Nb2Fe3Co [R-3m, #166], Au at the Co position, 1 of 4 replaced by DFT (r2SCAN) → energy of substitution 0.9 eV
HgZn2SSe2 [P3m1, #156], Li at the Hg position, 1 of 4 replaced by hybrid DFT (HSE06) (remark: doubtful: it includes the strain energy of another functional's geometry) → energy of substitution -1.1 eV
PuPt5 [F-43m, #216], Pd at the Pt position (6-fold site), 1 of 20 replaced by DFT-PBEsol (remark: not the ground state) → energy of substitution 0.2 eV
Zr3Al2 [P4_2/mnm, #136], Hf at the Zr position (site 2 of 3), 1 of 24 replaced by DFT-PBEsol → energy of substitution 0.1 eV
CuAu-ordered CuInS2 [P-4m2], Au substituting for In, 1 in 8 by hybrid DFT (HSE06) (remark: doubtful: it includes the strain energy of another functional's geometry) → energy of substitution 3.3 eV
Zr3Ni [Cmcm, #63], Cu at the Ni position, 1 of 6 replaced by hybrid DFT (HSE06) (remark: doubtful: it includes the strain energy of another functional's geometry) → energy of substitution 0.8 eV
Ti3B2 [P4/mbm, #127], vanadium at the Ti position (12-fold site), 1 of 18 replaced by DFT (LDA) (remark: doubtful: it includes the strain energy of another functional's geometry) → energy of substitution -0.2 eV
RhPtNiGa [F-43m, #216], Mn at the Pt position, 1 of 8 replaced by DFT-PBEsol → energy of substitution 0.3 eV
Ti2Ta [P2_1/m, #11], Nb at the Ti position (site 1 of 8), 1 of 32 replaced by r²SCAN+SOC (remark: doubtful: it includes the strain energy of another functional's geometry) → energy of substitution 0.0 eV
germanium (Ge) [P-3m1, #164], Ti substitutional, 1 of 36 replaced by vdW-DF-cx (remark: doubtful: it includes the strain energy of another functional's geometry) → energy of substitution 1.4 eV
TaAl2 [Pnma, #62], Ti at the Ta position, 1 of 8 replaced by SevenNet-0 (machine-learned potential) → energy of substitution -0.3 eV
Ta7Mo [P2/m, #10], Nb at the Ta position (site 2 of 4), 1 of 28 replaced by DFT-PBEsol → energy of substitution 0.0 eV